DFT results

When Rh substituting for Cu (Rh_Cu) (site 2 of 2) in kesterite Cu₂GeTe₄Zn (1/8 substitution) is calculated with DFT-r2SCAN, the a-axis length is 6.033 angstrom, the c is 12.00 angstrom, the mean dopant-site bond length (CN = 4) is 2.547 angstrom and the ΔV/V (per-atom volumes) is 0.349 %. We ran DFT-r2SCAN on As substituting for S (As_S) (next to 5 Pb and 1 Sn) in Pb₄S₅Sn (C2/m) (1/15 substitution) and found that its a-axis length is 13.92 angstrom, its lattice parameter b is 4.202 angstrom, its c is 10.28 angstrom, its mean dopant-site bond length (CN = 6) is 2.940 angstrom and its ΔV/V (per-atom volumes) is -0.411 %. When Pb substituting for Al (Pb_Al) in AlPd₂Pt (Fmmm) (1/8 substitution) is calculated with DFT-r2SCAN, the a-axis length is 7.705 angstrom, the lattice parameter b is 7.723 angstrom, the c is 8.039 angstrom, the mean dopant-site bond length (CN = 12) is 2.861 angstrom and the ΔV/V (per-atom volumes) is 2.166 %. We ran r2SCAN+D3(BJ) on P substituting for S (P_S) (site 1 of 2) in Ga₃In₃S₂Te₄ (Cm) (1/6 substitution) and found that its a-axis length is 18.62 angstrom, its lattice parameter b is 4.020 angstrom, its c is 10.11 angstrom, its mean dopant-site bond length (CN = 3) is 2.461 angstrom and its ΔV/V (per-atom volumes) is -1.830 %. When Tl substituting for In (Tl_In) in Ag₃InMg₄ (P4/mmm) (1/4 substitution) is calculated with DFT-r2SCAN, the a-axis length is 4.672 angstrom, the c is 7.001 angstrom, the mean dopant-site bond length (CN = 14) is 3.161 angstrom and the ΔV/V (per-atom volumes) is 0.275 %. When ordered Hf₁.₅Zr₀.₅N (P3̄m1) is calculated with DFT-r2SCAN, the a-axis length is 6.477 angstrom and the c is 5.191 angstrom. We ran DFT-HSE06 on AlN₂Y (P4̄m2) and found that its a-axis length is 3.408 angstrom and its c is 4.802 angstrom. We ran DFT-r2SCAN on Mg2Y3 (P4/mmm) and found that its a-axis length is 3.762 angstrom and its c is 20.48 angstrom. We ran DFT-r2SCAN on Hf3Rh2In3 (P31m) and found that its a-axis length is 7.420 angstrom and its c is 3.286 angstrom. When ordered InP₀.₃₇₅As₀.₆₂₅ (Cm) is calculated with DFT-r2SCAN, the a-axis length is 14.78 angstrom, the lattice parameter b is 8.531 angstrom and the c is 7.383 angstrom. We ran DFT-r2SCAN on Ga substituting for Sb (Ga_Sb) (6-fold site) in Sb₄Te₃ (R3̄m) (1/16 substitution) and found that its a-axis length is 4.286 angstrom, its c is 42.61 angstrom, its mean dopant-site bond length (CN = 6) is 3.008 angstrom and its ΔV/V (per-atom volumes) is -2.667 %. When P substituting for N (P_N) (next to 3 Sc and 3 Y) in InN₆Sc₄Y (P3̄m1) (1/18 substitution) is calculated with DFT-r2SCAN, the a-axis length is 3.291 angstrom, the c is 16.01 angstrom, the mean dopant-site bond length (CN = 6) is 2.517 angstrom and the ΔV/V (per-atom volumes) is 3.241 %. When a potassium dopant on a rubidium site in RbHS (R3m) (1/12 substitution) is calculated with DFT-r2SCAN, the a-axis length is 5.192 angstrom, the c is 10.13 angstrom, the mean dopant-site bond length (CN = 3) is 2.964 angstrom and the ΔV/V (per-atom volumes) is -1.036 %. We ran DFT-r2SCAN on Pd substituting for Au in Sr4AuZn3 (Pmm2) (1 in 4) and found that its a-axis length is 4.556 angstrom, its lattice parameter b is 4.591 angstrom, its c is 11.75 angstrom, its mean dopant-site bond length (CN = 2) is 2.581 angstrom and its ΔV/V (per-atom volumes) is -0.436 %. We ran DFT-r2SCAN on Sb substituting for Te (Sb_Te) (site 5 of 6) in ordered Zn₀.₅Cd₀.₅Te (P3m1) (1/18 substitution) and found that its a-axis length is 4.440 angstrom, its c is 22.31 angstrom, its mean dopant-site bond length (CN = 4) is 2.743 angstrom and its ΔV/V (per-atom volumes) is -0.419 %. We ran DFT-PBEsol on Zn substituting for Ni in CoPd2Ni (Cmmm) (1 in 8) and found that its a-axis length is 5.325 angstrom, its lattice parameter b is 7.208 angstrom, its c is 2.655 angstrom, its mean dopant-site bond length (CN = 12) is 2.645 angstrom and its ΔV/V (per-atom volumes) is 0.551 %.